With scalar-relativistic r2SCAN, we obtain for the molybdenum–hafnium neutral-atom pair in isolation (lowest electronic state found, positive when Hf carries the partial positive charge) a dipole moment (0.8 Å apart) of 0.10 D, a dipole moment (0.9 Å apart) of -0.37 D, a dipole moment (1 Å apart) of -0.63 D, a dipole moment (1.1 Å apart) of -0.60 D, a dipole moment (1.2 Å apart) of -0.38 D and a dipole moment (1.3 Å apart) of -0.04 D.
With optB88-vdW on rev-vdW-DF2 geometries, we obtain for an ordered monolayer of the carboxylic acid C13H26O2 (R-COOH → RCOO* + H*, R = dodecyl, H* on a surface anion) on bare monoclinic HfO2(-111) (4.58 molecules per nm², 2 per cell) (remark: this kind of calculation missed its lab check; such changes were mostly too negative) a change in work function on coating (the step in the vacuum level, with no band bending) of -1.52 eV.
With r2SCAN+rVV10, we obtain for the etch step (*Si)2(*SiF)Si• + Br2(g) → (*Si)2(*SiF)SiBr + Br(g) (the dangling bond taking Br from Br2) on (2×1)-reconstructed Si(100) surface with each dimer atom capped by a single F (supercell cross-section 1.18 nm²) (remark: other bonds change too; without the halogen atom's spin-orbit coupling) a zero-point correction to the reaction energy (from the separated reactants to the separated products) of 0.01 eV.
Calculations on the gas-phase DEA reaction LaH2(OH) + e⁻ → LaH(OH) + H⁻ with r2SCAN-D4//ωB97X-D3(BJ) (remark: not checked against measurements) yield a thermochemical threshold energy at 0 K of 2.07 eV.
Calculations on C on N's site in GaAl7N8 (space group Cm) (an ordered alloy, on the 2a site with 3 Al + 1 Ga neighbours at a mean 1.91 Å) with r2SCAN with HSE06 band edges (remark: a charge may not be stable; may be too deep; the host's gap may be too narrow; this method missed its lab check) yield a transition level above valence band (+2/+1) of 0.07 eV and a transition level below conduction band (+2/+1) of 5.16 eV.
Calculations on the gas-phase reaction Ta(iBu)Cl4 → TaHCl4 + Me2C=CH2 with r2SCAN-D4//PBE0-D3(BJ) (remark: not checked against measurements) yield a reaction enthalpy at 298 K of 102.5 kJ/mol.
With ωB97M-V//ωB97X-D3(BJ), we obtain for gaseous W(C6H6)⁻ (doublet, anion of: (benzene)tungsten) (remark: a ground state's spin is unsure) an electronic energy of the quartet relative to the doublet of 0.13 eV.
Calculations on Al in place of one Si atom in the top plane of the Mo/Si-terminated tetragonal MoSi2(110) surface with r2SCAN+rVV10 on rescaled rev-vdW-DF2 geometries (remark: the same calculation in rev-vdW-DF2 missed its lab check on pure metals) yield a substitution energy (Al taken from solid Al, Si returned to solid Si) of -0.28 eV and a segregation energy (from the like site 4.5 Å deep, negative if this site is favored) of -0.43 eV.
Calculations on TS2 of the aqueous Si(SiH3)2(OH)-GeH3 + H2O reaction (Si–Ge cleavage, cluster model of SiGe) (3 further explicit waters, in pure water, direct path with no adduct; at this point: H transfer) with ωB97M-V/SMD//B3LYP-D4 yield an intrinsic atomic orbital charge on the central Si of 1.03 e and an intrinsic atomic orbital charge on the leaving Ge of -0.17 e.
With scalar-relativistic PBE0, we obtain for an isolated pair of neutral Sr atoms (lowest electronic state found, classical scattering by the repulsive part of the potential, by centre-of-mass energy) (remark: not checked against measurements) a momentum-transfer cross section (at 100 eV) of 5.29 Å², a momentum-transfer cross section (at 300 eV) of 3.14 Å², a momentum-transfer cross section (at 1000 eV) of 1.60 Å² and a momentum-transfer cross section (at 3000 eV) of 0.831 Å².
With hybrid DFT (HSE06), we obtain for the B–B complex (B_C–B_C) in 3C-silicon carbide (space group F-43m) (lowest formation energy configuration for each q) (remark: not checked against measurements) a change in formation energy at a hydrostatic volume change of -1.5% (charge +1, Fermi level at the valence band top) of 182 meV, a change in formation energy at a hydrostatic volume change of +1.5% (charge +1, Fermi level at the valence band top) of -182 meV and a change in formation energy at +1% strain under uniaxial stress along [110] in the most favourable orientation (charge +1, Fermi level at the valence band top) of -120 meV.
With r2SCAN-D4//ωB97X-D3(BJ), we obtain for the gas-phase dissociative electron attachment e⁻ + InMe3(NH3) → InMe3⁻ + NH3 (remark: not checked against measurements) a thermochemical threshold energy at 0 K of 0.30 eV.